r2SCAN meta-GGA gives PtTa (space group P4/mmm) a crystallographic density Dx of 19.36 g cm⁻³, an energy above the convex hull of competing phases of -16 meV atom⁻¹, an E_coh of 7.51 eV atom⁻¹ and a DOS at EF of 0.50 per eV per atom.

r2SCAN meta-GGA gives Ga4GeSb2Te (space group I-42m) a crystallographic density Dx of 5.42 g cm⁻³, an energy above the convex hull of competing phases of 5 meV atom⁻¹ and an E_coh of 3.06 eV atom⁻¹.

r2SCAN meta-GGA gives GaZnHf (space group P-6m2) a crystallographic density Dx of 10.48 g cm⁻³, an energy above the convex hull of competing phases of 22 meV atom⁻¹, an E_coh of 3.99 eV atom⁻¹ and a DOS at EF of 0.33 per eV per atom.

r2SCAN meta-GGA predicts that Zn4CdS5 (space group P3m1) has a crystallographic density Dx of 4.29 g cm⁻³, an energy above the convex hull of competing phases of 23 meV atom⁻¹ and an E_coh of 3.10 eV atom⁻¹.

r2SCAN meta-GGA gives AlZr2Si (space group Amm2) a crystallographic density Dx of 5.25 g cm⁻³, an energy above the convex hull of competing phases of 24 meV atom⁻¹, an E_coh of 5.69 eV atom⁻¹ and a DOS at EF of 0.48 per eV per atom.

r2SCAN+U gives Ti2VO4 (space group Fdd2) a crystallographic density Dx of 4.71 g cm⁻³ and an energy above the convex hull of competing phases of 49 meV atom⁻¹.

DFT-LDA predicts that Cd3Mg (space group P63/mmc) has a crystallographic density Dx of 7.69 g cm⁻³, an energy above the convex hull of competing phases of -9 meV atom⁻¹ and a DOS at EF of 0.28 per eV per atom.

r2SCAN+rVV10 predicts that GaY3O6 (space group Cmc21) has a crystallographic density Dx of 5.45 g cm⁻³, an energy above the convex hull of competing phases of 0 meV atom⁻¹ and an E_coh of 6.80 eV atom⁻¹.

r2SCAN meta-GGA gives Pd5Si2 (space group C2/c) a crystallographic density Dx of 9.49 g cm⁻³, an energy above the convex hull of competing phases of 40 meV atom⁻¹, an E_coh of 4.86 eV atom⁻¹ and a DOS at EF of 0.31 per eV per atom.

r2SCAN meta-GGA gives AuLaO2 (space group P21/m) a crystallographic density Dx of 8.03 g cm⁻³ and an E_coh of 5.63 eV atom⁻¹.

r2SCAN+rVV10 predicts that Zn2CdMg2Te5 (space group I-4m2) has a crystallographic density Dx of 4.91 g cm⁻³, an energy above the convex hull of competing phases of 15 meV atom⁻¹ and an E_coh of 2.80 eV atom⁻¹.

r2SCAN meta-GGA predicts that η-carbide-type Ni2Ti4O has a crystallographic density Dx of 6.01 g cm⁻³, an energy above the convex hull of competing phases of -66 meV atom⁻¹, an E_coh of 5.56 eV atom⁻¹ and a DOS at EF of 0.64 per eV per atom.